Calculated properties

[r2SCAN+rVV10] scandium and tungsten co-doped o-HfO2 (Pbcn), dopant contents 6.25% Sc and 3.12% W of cation sites, zero stress, one Hf29Sc2WO64 special quasirandom structure (SQS): volume/cation = 36.30 Å³
[DFT-r2SCAN] amorphous In-Ga-Zn-O (In:Ga:Zn = 1:3:6), O atom (bonded to 1 In and 3 Zn at 1.93 to 2.19 Å), undefected host, quenched structure no. 8 (remark: such values missed their lab check; a learned potential made the glass): NQCC C_Q for ¹⁷O = 1.74 MHz, quadrupolar asymmetry parameter η_Q = 0.67